{"formula": "wurtzite AlN", "sg": "P63mc", "case": "C on N's site, charge +1, spin 1, about C1 symmetry, nucleus: N with 4 Al at 1.85 to 1.92 Å, 3.14 Å from the atom with the most spin, mean of 2 alike", "xc": "HSE06", "¹⁴N isotropic hyperfine coupling constant [MHz]": 1.87, "dipolar hyperfine coupling T of ¹⁴N (A∥ = A_iso + 2T) [MHz]": 1.54, "¹⁴N NQCC [MHz]": 0.38, "asymmetry of the EFG tensor": 0.55, "net spin within the atom's Voronoi cell [electrons]": 0.052, "spin-up minus spin-down s occupation in the atom's PAW sphere [electrons]": 0.002}
{"formula": "beta-silicon nitride", "sg": "P6₃/m", "case": "O_N–Mg_Si complex, charge +1, spin 1, on the N site with 3 Si at a mean 1.74 Å, about C1 symmetry, nucleus: N with 2 Si at 1.73 to 1.74 Å and 1 Mg at 2.01 Å, 3.09 Å from the atom with the most spin", "xc": "r2SCAN on HSE06 geometries", "remark": "in a test radical the isotropic part was over 25% off the all-electron value", "¹⁴N isotropic hyperfine coupling constant [MHz]": 13.4, "dipolar hyperfine coupling T of ¹⁴N (A∥ = A_iso + 2T) [MHz]": 11.9}
{"formula": "gallium nitride", "case": "Mg_Ga, charge 0, spin 1/2, about C1 symmetry, nucleus: N with 3 Ga at 1.90 to 1.91 Å and 1 Mg at 2.05 Å, with the most spin, mean of 2 alike", "xc": "DD-PBE0 on HSE06 geometries", "remark": "may not be the lowest state of this charge; the cell is far too small for this state", "¹⁴N isotropic hyperfine coupling constant [MHz]": 1.20, "dipolar hyperfine coupling T of ¹⁴N (A∥ = A_iso + 2T) [MHz]": 2.51, "¹⁴N NQCC [MHz]": -1.63, "net spin within the atom's Voronoi cell [electrons]": 0.047}
{"formula": "sinoite (disilicon dinitride oxide)", "case": "V_N, charge 0, spin 1/2, about C1 symmetry, nucleus: N with 3 Si at 1.71 to 1.73 Å, 1.72 Å from the atom with the most spin", "xc": "PBEsol on HSE06 geometries", "remark": "a lower, rearranged state exists; the state is in doubt", "¹⁴N isotropic hyperfine coupling constant [MHz]": 17.3, "dipolar hyperfine coupling T of ¹⁴N (A∥ = A_iso + 2T) [MHz]": 1.77, "¹⁴N NQCC [MHz]": -1.92, "net spin within the atom's Voronoi cell [electrons]": 0.037}
{"formula": "zinc oxide", "case": "N_O, charge +2, spin 1/2, about Cs symmetry, nucleus: N with 1 O at 1.36 Å and 3 Zn at 1.93 to 2.13 Å, part of the defect and with the most spin", "xc": "HSE06", "remark": "this charge is never the stable one", "¹⁴N isotropic hyperfine coupling constant [MHz]": 19.9, "dipolar hyperfine coupling T of ¹⁴N (A∥ = A_iso + 2T) [MHz]": 27.2, "¹⁴N NQCC [MHz]": -5.38, "asymmetry of the EFG tensor": 0.69, "net spin within the atom's Voronoi cell [electrons]": 0.510, "spin-up minus spin-down s occupation in the atom's PAW sphere [electrons]": 0.013}
{"formula": "alpha-quartz silica", "sg": "P3₂21", "case": "P_Si–N_O complex, charge -1, spin 1/2, about C1 symmetry, nucleus: N with 1 P at 1.56 Å and 1 Si at 1.63 Å, part of the defect, 1.56 Å from the atom with the most spin", "xc": "PBEsol on HSE06 geometries", "remark": "this charge is never the stable one", "¹⁴N isotropic hyperfine coupling constant [MHz]": 12.1, "dipolar hyperfine coupling T of ¹⁴N (A∥ = A_iso + 2T) [MHz]": 2.60, "¹⁴N NQCC [MHz]": 2.10, "net spin within the atom's Voronoi cell [electrons]": 0.050}
{"formula": "silicon", "case": "N_Si–B_Si complex, charge -1, spin 1/2, about C3v symmetry, nucleus: N with 3 Si at 1.83 to 1.84 Å, part of the defect, 3.48 Å from the atom with the most spin", "xc": "r2SCAN on HSE06 geometries", "remark": "sensitive to the k-mesh; in a test radical the isotropic part was over 25% off the all-electron value", "¹⁴N isotropic hyperfine coupling constant [MHz]": 30.5, "dipolar hyperfine coupling T of ¹⁴N (A∥ = A_iso + 2T) [MHz]": 0.37}
{"formula": "h-BN", "sg": "P63/mmc", "case": "vacancy of B, at the measured lattice, charge -2, spin 1/2, about Cs symmetry, nucleus: N with 3 B at 1.43 to 1.47 Å, 2.47 Å from the atom with the most spin, mean of 2 alike", "xc": "DD-PBE0 on HSE06 geometries", "¹⁴N isotropic hyperfine coupling constant [MHz]": 7.42, "dipolar hyperfine coupling T of ¹⁴N (A∥ = A_iso + 2T) [MHz]": 1.19, "¹⁴N NQCC [MHz]": -0.07, "net spin within the atom's Voronoi cell [electrons]": 0.018}
{"formula": "α-quartz germanium dioxide", "sg": "P3₁21", "case": "N_O, charge +1, spin 1, about C1 symmetry, nucleus: N with 2 Ge at 1.93 to 1.95 Å, part of the defect and with the most spin", "xc": "HSE06", "remark": "a lower, rearranged state exists", "¹⁴N isotropic hyperfine coupling constant [MHz]": 30.7, "dipolar hyperfine coupling T of ¹⁴N (A∥ = A_iso + 2T) [MHz]": -22.2, "¹⁴N NQCC [MHz]": -3.61, "asymmetry of the EFG tensor": 0.05, "net spin within the atom's Voronoi cell [electrons]": 1.839, "spin-up minus spin-down s occupation in the atom's PAW sphere [electrons]": 0.046}
{"formula": "beta-Ga2O3", "sg": "C2/m", "case": "N on O's site, charge +2, spin 1/2, on the O site with 3 Ga at a mean 1.91 Å, about C1 symmetry, nucleus: N with 1 O at 1.35 Å and 2 Ga at 1.95 to 2.10 Å, part of the defect and with the most spin", "xc": "PBEsol on HSE06 geometries", "¹⁴N isotropic hyperfine coupling constant [MHz]": 21.1, "dipolar hyperfine coupling T of ¹⁴N (A∥ = A_iso + 2T) [MHz]": 32.2, "¹⁴N NQCC [MHz]": -4.61, "net spin within the atom's Voronoi cell [electrons]": 0.625}